{"formula": "MgLaGa", "sg": "P31m", "xc": "DFT-r2SCAN", "a [angstrom]": 7.592, "c-axis length [angstrom]": 4.620}